Simulation summary

formula, case, functional, remark, result
c-silicon, "Bi_Si defect, q = +1, defect density 1×10²⁰ cm⁻³, without phonon-carrier scattering", r2SCAN + T-matrix and Boltzmann transport, this method missed its lab check on dopants that give free carriers, lattice thermal conductivity at 300 K (free paths limited by boundaries to 20 nm) 13.7 W/(m K); lattice thermal conductivity at 300 K (free paths limited by boundaries to 100 nm) 26.4 W/(m K); lattice thermal conductivity at 300 K (free paths limited by boundaries to 1000 nm) 37.6 W/(m K)
gas-phase ion-pair formation e⁻ + PhEt → CH2Ph⁺ + CH3⁻ + e⁻, parent molecule: ethylbenzene, PBE0-D3(BJ)//ωB97X-D3(BJ), not checked against measurements, thermochemical threshold energy at 0 K 10.54 eV
gas-phase ion-pair formation e⁻ + GaMe(OH)2 → GaMe(OH)⁺ + OH⁻ + e⁻, -, CCSD(T)//ωB97X-D3(BJ), not checked against measurements, thermochemical threshold energy at 0 K 9.54 eV
CsCl-type RuAl Σ3 (112)[1-10] symmetric tilt boundary with interstitial H, solute coverage 2.29 atoms/nm², r2SCAN + Landauer transport, this method missed its lab check on pure metals' clean boundaries, specific resistance added to the clean boundary's -0.027 fΩ m²; specific resistance 0.627 fΩ m²; mean electron reflection probability 46.2 %; Landauer conductance per area 0.7361 ×10¹⁵ S/m²